First-principles data

formula  system  functional  remark  result
isolated neutral Os–Pt atom pair  for the lowest-energy unrestricted determinant found  scalar-relativistic CCSD(T)  unlike r2SCAN's  net number of unpaired spins (1 Å apart) 2; net number of unpaired spins (1.2 Å apart) 0.00
isolated neutral Sn–Re atom pair  for the lowest-energy unrestricted determinant found  scalar-relativistic Hartree-Fock  unlike r2SCAN's  net number of unpaired spins (1.5 Å apart) 3; net number of unpaired spins (1.6 Å apart) 5
an isolated pair of neutral Mg and S atoms  lowest electronic state found, spin-unrestricted  scalar-relativistic Hartree-Fock  unlike r2SCAN's  net number of unpaired spins (0.125 Å apart) 2; net number of unpaired spins (0.15 Å apart) 2; net number of unpaired spins (0.3 Å apart) 4; net number of unpaired spins (2 Å apart) 2
isolated neutral N–Co atom pair  for the lowest-energy unrestricted determinant found  scalar-relativistic r2SCAN  -  net number of unpaired spins (1 Å apart) 2; net number of unpaired spins (1.1 Å apart) 2; net number of unpaired spins (1.2 Å apart) 2; net number of unpaired spins (1.3 Å apart) 2; net number of unpaired spins (1.4 Å apart) 4
an isolated pair of neutral Na and Ca atoms  lowest electronic state found, spin-unrestricted  scalar-relativistic r2SCAN  -  net number of unpaired spins (1 Å apart) 1; net number of unpaired spins (1.1 Å apart) 1; net number of unpaired spins (1.2 Å apart) 1; net number of unpaired spins (1.3 Å apart) 1; net number of unpaired spins (1.4 Å apart) 1; net number of unpaired spins (1.5 Å apart) 1
isolated neutral Cu–Pb atom pair  for the lowest-energy unrestricted determinant found  scalar-relativistic r2SCAN  -  net number of unpaired spins (0.4 Å apart) 3; net number of unpaired spins (0.45 Å apart) 1; net number of unpaired spins (0.5 Å apart) 1; net number of unpaired spins (0.6 Å apart) 1; net number of unpaired spins (0.7 Å apart) 1; net number of unpaired spins (0.8 Å apart) 1
isolated neutral V–Nb atom pair  for the lowest-energy unrestricted determinant found  scalar-relativistic PBE0  unlike r2SCAN's  net number of unpaired spins (1.8 Å apart) 2
isolated neutral Rh–Pb atom pair  for the lowest-energy unrestricted determinant found  scalar-relativistic PBE0  unlike r2SCAN's  net number of unpaired spins (0.5 Å apart) 3
isolated neutral Se–Zr atom pair  for the lowest-energy unrestricted determinant found  scalar-relativistic MP2  unlike r2SCAN's  net number of unpaired spins (1.5 Å apart) 0.00; net number of unpaired spins (1.6 Å apart) 0.00; net number of unpaired spins (1.8 Å apart) 0.00; net number of unpaired spins (2 Å apart) 0.00; net number of unpaired spins (2.2 Å apart) 0.00
isolated neutral Ru–Hg atom pair  for the lowest-energy unrestricted determinant found  scalar-relativistic r2SCAN  spin-contaminated, so the true ground state's may differ  net number of unpaired spins (1.3 Å apart) 2
isolated neutral Cl–Tl atom pair  for the lowest-energy unrestricted determinant found  scalar-relativistic r2SCAN  -  net number of unpaired spins (1.3 Å apart) 0.00; net number of unpaired spins (1.4 Å apart) 0.00; net number of unpaired spins (1.5 Å apart) 0.00; net number of unpaired spins (1.6 Å apart) 0.00; net number of unpaired spins (1.8 Å apart) 0.00; net number of unpaired spins (2 Å apart) 0.00
isolated neutral He–Hg atom pair  for the lowest-energy unrestricted determinant found  scalar-relativistic MP2  unlike r2SCAN's  net number of unpaired spins (0.4 Å apart) 0.00